DFT results

compound, symmetry, system, theory, remark, binding energy of a single interstitial Cd atom [eV]
ordered Sc₀.₂₅Al₀.₇₅N, No. 8, Cd at an interstitial site, DFT-r2SCAN, with the framework broken, -7.82
HgCd4S5, R3m, interstitial Cd, r2SCAN+rVV10, "with one Hg atom pushed out of its site, with the framework broken", -0.92